First-principles data

Formula	System	Functional	on-site force constant of In along the softest direction [eV/Å²]	on-site IFC of In (intermediate axis) [eV/Å²]	In self-force constant along the stiffest principal axis [eV/Å²]
AlN	In at the Al position, neutral charge state	HSE06	19.6	21.6	21.6